Simulation summary

r2SCAN gives Si₆Ge₅C (P31m, #157) a mass per unit volume of 3.968 g/cc, a mean nearest-neighbor separation of 2.187 Å, a length of lattice vector a of 6.506 Å, a unit cell dimension c of 6.206 Å, a mean bond length at the C site for 4-fold coordination of 1.952 Å and a mean bond length at the Ge site for 4-fold coordination of 2.395 Å.
HSE06 predicts that Ba₈Zn₃HgO₁₂ (P1, #1) has a mass per unit volume of 6.497 g/cc, a mean nearest-neighbor separation of 2.229 Å, a length of lattice vector a of 5.947 Å, a lattice parameter b of 6.433 Å, a unit cell dimension c of 12.63 Å and a mean bond length at the Zn site for 4-fold coordination of 1.999 Å.
r2SCAN+rVV10 gives ordered WTe₁.₅Se₁.₅ (P1̄, #2) a mass per unit volume of 8.706 g/cc, a mean nearest-neighbor separation of 2.660 Å, a length of lattice vector a of 6.853 Å, a lattice parameter b of 6.975 Å, a unit cell dimension c of 8.811 Å and a mean bond length at the Te site for 2-fold coordination of 2.789 Å.
HSE06 gives ordered Cs₀.₂₅Rb₀.₇₅Se₃ (P1, #1) a mass per unit volume of 3.857 g/cc, a mean nearest-neighbor separation of 2.647 Å, a length of lattice vector a of 4.913 Å, a lattice parameter b of 10.22 Å, a unit cell dimension c of 11.60 Å and a mean bond length at the Cs site for 11-fold coordination of 3.880 Å.
r2SCAN gives La₁₀ZnAgPb₆ (P3̄1m, #162) a mass per unit volume of 7.949 g/cc, a mean nearest-neighbor separation of 3.284 Å, a length of lattice vector a of 9.833 Å, a unit cell dimension c of 6.999 Å, a mean bond length at the Zn site for 8-fold coordination of 3.238 Å and a mean bond length at the Ag site for 8-fold coordination of 3.257 Å.
r2SCAN predicts that AgCu2AlIn3 (Amm2) has a mass per unit volume of 7.745 g/cc, a mean nearest-neighbor separation of 2.743 Å, a length of lattice vector a of 4.230 Å, a lattice parameter b of 4.233 Å, a unit cell dimension c of 29.04 Å and a mean bond length at the Al site for 12-fold coordination of 3.041 Å.
r2SCAN gives ordered Mo₀.₇₅W₀.₂₅Au₂ (Imm2, #44) a mass per unit volume of 16.93 g/cc, a mean nearest-neighbor separation of 2.751 Å, a length of lattice vector a of 8.524 Å, a lattice parameter b of 9.405 Å, a unit cell dimension c of 5.010 Å and a mean bond length at the Mo site for 12-fold coordination of 2.862 Å.
r2SCAN gives TiAu2 (P4/nmm) a mass per unit volume of 14.25 g/cc, a mean nearest-neighbor separation of 2.774 Å and a mean bond length at the Au site for 12-fold coordination of 2.957 Å.
r2SCAN gives GeSb₃ (R3̄m, #166) a mass per unit volume of 6.282 g/cc, a mean nearest-neighbor separation of 2.744 Å, a length of lattice vector a of 8.311 Å, a unit cell dimension c of 11.61 Å, a mean bond length at the Sb site for 3-fold coordination of 2.822 Å and a mean bond length at the Ge site for 3-fold coordination of 2.744 Å.
PBEsol gives NaLiTeF₆ (P312, #149) a mass per unit volume of 3.716 g/cc, a unit cell dimension c of 4.507 Å, a mean bond length at the Li site for 6-fold coordination of 2.162 Å and a mean bond length at the Na site for 6-fold coordination of 2.273 Å.
PBEsol gives GdLuTi₄Ir₄ (Cmmm, #65) a mass per unit volume of 11.50 g/cc, a mean nearest-neighbor separation of 2.652 Å, a length of lattice vector a of 5.909 Å, a lattice parameter b of 10.68 Å, a unit cell dimension c of 5.918 Å and a mean bond length at the Gd site for 16-fold coordination of 3.307 Å.
r2SCAN predicts that Y2Sc4AlIn3N10 (C2) has a mass per unit volume of 5.928 g/cc, a mean nearest-neighbor separation of 2.220 Å, a length of lattice vector a of 5.610 Å, a lattice parameter b of 16.36 Å, a unit cell dimension c of 5.606 Å and an angle between the a and c axes of the conventional cell of 108.9 degrees.
HSE06 predicts that Tl3InSc4O8 (Pm) has a mass per unit volume of 5.964 g/cc, a mean nearest-neighbor separation of 2.117 Å, a length of lattice vector a of 5.575 Å, a lattice parameter b of 6.127 Å, a unit cell dimension c of 8.442 Å and an angle between the a and c axes of the conventional cell of 90.67 degrees.
HSE06 gives NaLuSeS (P2/m, #10) a mass per unit volume of 5.476 g/cc, a mean nearest-neighbor separation of 2.787 Å, a mean bond length at the Se site for 6-fold coordination of 2.864 Å and a mean bond length at the S site for 6-fold coordination of 2.870 Å.
HSE06 gives Mg₄Ti₂SiGeN₈ (Pm, #6) a mass per unit volume of 3.602 g/cc, a mean nearest-neighbor separation of 1.878 Å, a length of lattice vector a of 5.091 Å, a lattice parameter b of 6.425 Å, a unit cell dimension c of 5.718 Å and an angle between the a and c axes of the conventional cell of 90.01 degrees.
r2SCAN predicts that Hf₈ZrTi₃N₄ (C2/m, #12) has a mass per unit volume of 10.79 g/cc, a mean nearest-neighbor separation of 2.147 Å, a length of lattice vector a of 10.64 Å, a lattice parameter b of 9.648 Å, a unit cell dimension c of 5.319 Å and an angle between the a and c axes of the conventional cell of 104.5 degrees.